NbAsP (P2/m, monoclinic) (SL with (m, n) = (1, 1)) was studied in LAK (remark: doubtful: it includes the strain energy of another functional's geometry), where its formation energy equals -0.56 eV/atom.